Calculated properties

EtOH adsorbed on Ir(111), with a quarter layer of O in fcc hollows (2×2), coverage 0.98 per nm², intact by rev-vdW-DF2 (remark: not checked against measurements) → Ead (negative values indicate attraction to the surface) -0.94 eV
4H-SiC(0001):OH (1 OH per top Si), band of the O-H stretch of hydrogen-bonded OH bonded to Si (3 modes per cell) at the reacting site before the step O-H* + SiMe3(NMe2) → O-SiMe3* + HNMe2, 1.0 nm² cell by rev-vdW-DF2 (remark: an idealized termination) → mean harmonic wavenumber weighted by IR intensity 3497 1/cm
amorphous InGaZnO₄ with 6.9×10¹⁴ OH/cm², reaction O-Ti(OiPr)3* + H2O → O-Ti(OH)(OiPr)2* + iPrOH (co-reactant's ligand exchange; following O-H* + Ti(OiPr)4 → O-Ti(OiPr)3* + iPrOH; the grafted Ti is bonded to one O and one OH of the surface), 1.16 nm² cell by RPBE//r²SCAN+rVV10 (remark: r2SCAN+rVV10 missed its lab check on barriers; one patch of a glass that a learned potential made) → transition-state energy relative to the adsorbed state 0.77 eV, ETS − E(separated reactants) 0.19 eV, reverse activation energy from the adsorbed products 0.78 eV, overall energy barrier including desorption (largest rise from any state to a later one) 0.77 eV
bare Ru(0001), inhibitor layer of acetone (bound by acetone → C3H5O* + ½ H2), 1.57 nm² cell by rev-vdW-DF2//r²SCAN+rVV10 (remark: r2SCAN+rVV10 missed its lab check on layers' densities and losses) → mean reaction energy of the molecules added between 0 and 0.6 per nm² -1.09 eV, mean reaction energy of the molecules added between 0.6 and 1.3 per nm² -1.08 eV, mean reaction energy of the molecules added between 1.3 and 1.9 per nm² -0.92 eV, mean reaction energy of the molecules added between 1.9 and 2.5 per nm² -0.94 eV, mean reaction energy of the molecules added between 2.5 and 3.8 per nm² -0.86 eV, mean reaction energy of the molecules added between 3.8 and 4.4 per nm² -0.50 eV
the gas-phase dissociation Si(NHMe) → Si + NHMe by B2GP-PLYP-D3(BJ)//ωB97X-D3(BJ) (remark: not checked against measurements) → bond strength (BDE, 0 K) 4.15 eV
clean W(110) surface, Cl atom (bonded to 3 W of the surface; one of 2 alike) of reacted BCl3 (split into BCl (on W) and 2 × Cl (on W)), coverage 0.88 per nm² by r²SCAN ΔSCF on r²SCAN+rVV10 geometries (remark: not checked against measurements; other products may be lower) → chemical shift of the chlorine 2p3/2 binding energy relative to chlorine bonded to boron in BCl₃ vapour, corrected by adding the work function of the adsorbate-free surface -2.41 eV, Cl 2p3/2 CLS in the initial-state approximation, relative to Cl bonded to B in gas-phase BCl₃, after addition of the adsorbate-free slab's work function 1.03 eV, final-state relaxation contribution to the Cl 2p3/2 chemical shift from chlorine bonded to boron in the free BCl₃ molecule, vacuum-referenced by adding the adsorbate-free surface's work function -3.44 eV
the gas-phase dissociative electron attachment e⁻ + LaOCl → LaCl⁻ + O by PBE0-D3(BJ)//ωB97X-D3(BJ) (remark: not checked against measurements) → reaction threshold energy from thermochemistry at 0 K 6.53 eV
isolated Ag adatom on H-covered Si(111) (H bound 1:1 to the top-layer Si atoms) by r²SCAN+rVV10 (remark: this method missed its lab check on metal adatoms; may depend on the cell and k-mesh) → energy change on adsorbing an isolated atom on the surface (negative if bound) -0.625 eV
MgO, C on the O site (C_O), charge -2 by r²SCAN → q_Bader(Mg) averaged over 6 atoms 2.1 Å from the defect center 1.63 e, q_Bader(O) averaged over 9 atoms 3.1 Å from the defect center -1.68 e
abstraction transition state of TiF₄(g) + H(g) → TiF₃(g) + HF(g), doublet path by ωB97X-D3(BJ) → unsigned imaginary frequency νi 937 1/cm, r(Ti–H) for the extra bond linking the two reactants 1.85 Å, bond order (Mayer) of the additional Ti···H bonding interaction between the reactants 0.53, net Hirshfeld charge on the first reactant moiety -0.11 e, fragment spin population of reactant 1 0.67
α-quartz SiO₂, Fe on the Si site (Fe_Si), charge -2, spin 2, about C2 symmetry, nucleus: O with 2 Si at 1.61 to 1.65 Å, 4.35 Å from the atom with the most spin, mean of 2 alike by r²SCAN on HSE06 geometries (remark: in a test radical the isotropic part was over 25% off the all-electron value) → isotropic part of the ¹⁷O hyperfine tensor -0.56 MHz, anisotropic ¹⁷O hyperfine coupling constant b (A∥ = a + 2b) -0.20 MHz
hydroxylated m-ZrO₂(1̄11) with 4.5 bridging OH/nm², reaction O-[C3H9Si]* + Ru(EtCp)2 → O-Ru(EtCp)* + [C3H9Si]EtCp (Ru(EtCp)2 = bis(ethylcyclopentadienyl)ruthenium) at a full inhibitor layer of (dimethylamino)trimethylsilane (bound by SiMe3(NMe2) + H* → SiC3H9* + C2H7N; 3.0 per nm²), less one molecule per cell,, 1.33 nm² cell, gas at 10 Pa by transition-state theory on ωB97M-V//r²SCAN+rVV10 (remark: not checked against measurements; from a constrained structure, not a true saddle; the final products' energy is unknown; with estimated vibrations) → log10 of the net turnover frequency in s⁻¹ at 150 °C, neglecting competing reactions -57.5, log10 of the net turnover frequency in s⁻¹ at 250 °C, neglecting competing reactions -46.7, log10 of the net turnover frequency in s⁻¹ at 350 °C, neglecting competing reactions -39.5